Sb4TeSe3Cl4 [P3m1], -2.4% biaxial strain in the (0001) plane by r2SCAN+D3(BJ) → CBM effective mass 0.24 m_e
BaGa2Se4 [Cccm], +2.25% biaxial strain in the (010) plane by DFT-LDA → CBM effective mass 0.40 m_e
CClAs [I4mm], at p = 1.5 GPa by r2SCAN+D3(BJ) → CBM effective mass 0.85 m_e
ZnSiPSb [Cc], with the lattice vectors of ZnSiPAs by DFT-LDA → CBM effective mass 0.34 m_e